DFT results

Q: What does LDA give for intermetallic Ir2Co3Ni (space group C2/m, monoclinic)?
A: The net magnetic moment μ is 0.78 μB/atom.

Task: estimate the PBEsol+D3 result for the lanthanum silver oxide LaAgO2 (space group P-6m2, hexagonal) ((0001) biaxial strain, ε = -4.5%) (remark: doubtful: it includes the strain energy of another functional's geometry).
Answer: strain energy -0.691 meV/atom

Q: What does LDA give for Sn3Si4C3Ge4 (space group R3m, rhombohedral)?
A: The DOS near EF (about ±0.4 eV) is 0.274 states/eV per atom.

Task: estimate the r2SCAN result for SnPbCd2Zn4Te8 (space group Pm, monoclinic) ((010) biaxial strain, ε = -1.2%).
Answer: mean atomic volume 32.2 Å3/atom